Simulation summary

Task: estimate the r²SCAN result for Tl₂SiF₆ [Fm3̄m].
Answer: formation energy -2.87 eV per atom

Q: What does r2SCAN+rVV10 give for HfZrSe4 [C2/m] (-3% uniaxial strain along [100])?
A: The theoretical band gap is 0.25 eV.

Task: estimate the r²SCAN result for Ru₅Mo₃ [Pmm2] ((001) in-plane biaxial strain of +3%, no out-of-plane cell relaxation).
Answer: mean distance to the nearest neighbour 2.738 Å, shortest distance from Mo to its first shell of neighbours 2.726 Å and longest distance from Mo to its first shell of neighbours 2.884 Å

Task: estimate the PBE+D3(BJ)-ATM result for MgZnO2 [P-4m2] (at 5 GPa).
Answer: volume 11.6 Å³ per atom